Calculated properties

| Compound | Space group | Method | Result |
|---|---|---|---|
| hexagonal Li6Te4Zn | P6_3mc | r2SCAN+rVV10 | ΔE_f -1.0 eV per atom |
| cubic double perovskite Ba2O6WZn | - | a calculation of effective masses (r2SCAN on HSE06's structure, without spin-orbit coupling) | effective hole mass m_h* along the direction of smallest mass 1.06 mₑ; largest principal effective mass of holes 1.06 mₑ; splitting between the top two valence bands at the VBM 0.33 eV; minimum interband spacing to the next-higher band over near-edge electron states 0.69 eV; smallest energy separation to the next band among states near the valence band maximum 0.00 eV; larger of mean m_e* and mean m_h* at the r²SCAN level 1.58 mₑ |